crystal; symmetry; system; method; remark; mean density of states in a window of roughly ±0.4 eV centred on E_F [states/eV per atom]
ordered W₀.₅Mo₀.₅TaS₄; P3m1; -; DFT (PBE); -; 0.315
spinel CuRh₂Se₄; -; +1% (110) biaxial strain, out-of-plane dimension fixed; DFT (PBE); doubtful: the average over energy may be far from the value at the Fermi level itself, and can even change the other way; 0.453